Computed values

α-cristobalite SiO2(101) surface with 4.9 single silanol groups per nm², band of the bend of OH bonded to Si (the higher in wavenumber of 2 such; one mode per cell) at the reacting site after the step Mg-O-H* + Hf(NMe2)4 → Mg-O-Hf(NMe2)3* + HNMe2 (earlier: MgCp2 binds at O-H and loses Cp as CpH, then H2O replaces the grafted group's Cp with OH, releasing CpH), supercell cross-section 1.6 nm² | rev-vdW-DF2 (remark: such values missed their lab check in r2SCAN+rVV10; the product may have lower forms) | harmonic wavenumber 1165 cm-1
Si(111) surface with all other sites capped by H, band of the bend of SiH bonded to three Si (2 modes per cell) at the reacting site after the step SiH2Cl2(g) → SiH2Cl* + Cl* (at two neighbouring top atoms (bare Si and bare Si)), supercell cross-section 1.2 nm² | DFT (PBEsol) (remark: the product may have lower forms) | harmonic wavenumber (intensity-weighted mean) 587 cm-1
fluorinated α-Al2O3(0001), with 15.3 bridging F per nm², band of the symmetric Al-F stretch of F bonded to two Al (mixed with the skeletal bend at Al bonded to three F and three O; one mode per cell), 1.4 nm² cell | DFT (PBEsol) (remark: such values missed their lab check in r2SCAN+rVV10; less sure, as it couples to atoms that were held) | harmonic wavenumber 726 cm-1
a-InGaZnO4 terminated by OH at an areal density of 6.9 nm⁻², band of the Hf-O stretch of OH bonded to Ga and Hf (one mode per cell) at the reacting site after the step O-HfCl3* + H2O → O-HfCl2(OH)* + HCl (earlier: HfCl4 binds at O-H and loses Cl as HCl), supercell cross-section 1.2 nm² | rev-vdW-DF2 (remark: such values missed their lab check in r2SCAN+rVV10; one small patch, and a learned potential made the glass; other bonds also changed, which the equation doesn't show; the product may have lower forms) | harmonic wavenumber 515 cm-1
bare Ru(0001), band of the symmetric W-C stretch of C bonded to O and W (one mode per cell) at the reacting site before the step W(CO)5* → W(CO)4* + CO* (earlier: W(CO)6 dissociates at its bond to CO), 1.0 nm² cell | DFT (PBEsol) (remark: such values missed their lab check in r2SCAN+rVV10) | harmonic wavenumber 445 cm-1
β-Si3N4(0001) with 6.0 NH2 and 6.0 NH per nm², band of the rock of NH2 bonded to Si (mixed with the antisymmetric Si-N stretch of NH bonded to two Si; the 3rd highest in wavenumber of 3 such; one mode per cell) at the reacting site before the step N-H* + N-Hf(NH2)3* → (N)2Hf(NH2)2* + NH3 (earlier: HfCl4 binds at N-H and loses Cl as HCl, then NH3 replaces the grafted group's Cl with NH2, releasing HCl (three times)), 1.5 nm² cell | r2SCAN+rVV10 (remark: such values missed their lab check in r2SCAN+rVV10; less sure, as it couples to atoms that were held) | harmonic wavenumber 878 cm-1 | harmonic wavenumber with D in place of H 707 cm-1
2H-WSe2, O-for-Se substitution neighboring an O-for-Se substitution, 2H polytype, at the measured lattice, charge 0, D3h symmetry, local vibrational mode: the 3rd highest of 4, shared by the defect's O and O, 2-fold degenerate | DFT (PBEsol) | harmonic wavenumber 476 cm-1
H-passivated 4H-SiC(0001) with one H per top-layer Si atom, band of the rock of CH3 bonded to N (mixed with the antisymmetric N-C stretch of CH3 bonded to N; the 2nd highest in wavenumber of 3 such; 4 modes per cell) at the reacting site after the step Si-H* + Hf(NMe2)4 → Si-Hf(NMe2)3* + HNMe2, supercell cross-section 1.0 nm² | rev-vdW-DF2 (remark: the product may have lower forms) | harmonic wavenumber (intensity-weighted mean) 1109 cm-1
hydroxylated monoclinic HfO2(-111), with 2.3 terminal OH and 2.3 bridging OH per nm², band of the antisymmetric C-H stretch of CH2 bonded to C and Si (mixed with the antisymmetric C-H stretch of CH2 bonded to two C; one mode per cell) at the reacting site after the step O-H* + Si(nPr)Cl3 → O-Si(nPr)Cl2* + HCl, 1.3 nm² cell | rev-vdW-DF2 (remark: such values missed their lab check in r2SCAN+rVV10; the product may have lower forms) | harmonic wavenumber 2976 cm-1
Mo(110) with no preadsorbed species, band of the up-and-down vibration of H bonded to three Mo (mixed with the in-plane vibration of H bonded to three Mo; one mode per cell) at the reacting site before the step NMe2* + H* → HNMe2 (earlier: HNMe2 dissociates at a bond to H), supercell cross-section 1.1 nm² | DFT (PBEsol) (remark: such values missed their lab check in r2SCAN+rVV10) | harmonic wavenumber 1196 cm-1